Calculated properties

Experiment gives Pd (fcc, Fm-3m) a mean surface energy of 2.1 J/m². A (211)-oriented surface of Pd was studied in DFT (r2SCAN), where its surface energy σ equals 1.8 J m⁻².
AgInTe3Zn in C222, orthorhombic (temperature: 900, bands: hse06, carriers: electrons, doping: 19) was studied in phonons at Γ and the response to a field (r²SCAN), where its εs (AMSET input) equals 12.1 and its effective polar-optical-phonon (POP) energy equals 21 meV.
Pb2Pr4I3 in P-3m1 was studied in isotropic Eliashberg theory in r²SCAN, where its isotropic Eliashberg Tc equals 0.0 K.
Nd2OPb in P4/nmm, tetragonal was studied in hybrid DFT (HSE06) (remark: 4f moments left out), where its net magnetization equals 0.0 μ_B/atom.